First-principles data

According to revPBE, Ta4C3Si (P63/mmc, #194) (remark: doubtful: it includes the strain energy of another functional's geometry) has a formation energy of -0.6 eV per atom.
At the vdW-DF-cx level, NaMgLaMoO6 (F-43m, #216) shows a formation energy of -2.8 eV per atom.
According to r2SCAN, Ti2V2Si3Ni (Pm, #6) (remark: doubtful: it includes the strain energy of another functional's geometry) has a formation energy of -0.5 eV per atom.
At the MACE-MPA-0 (machine-learned potential) level, MgZn2O3 (Cm, #8) shows a formation energy of -2.0 eV per atom.
According to PBE+D3, Al8Te3Se3S2 (Pm) (remark: doubtful: it includes the strain energy of another functional's geometry) has a formation energy of -0.6 eV per atom.
According to PET-OMAD-S (machine-learned potential), GeBiSbSe4 (I-4m2, #119) has a formation energy of -0.2 eV per atom.
According to PBE, LiBaGaF6 (P-31m) has a formation energy of -2.9 eV per atom.
At the PBE level, Lu2RhCoC2 (Pmmm, #47) shows a formation energy of -0.4 eV per atom.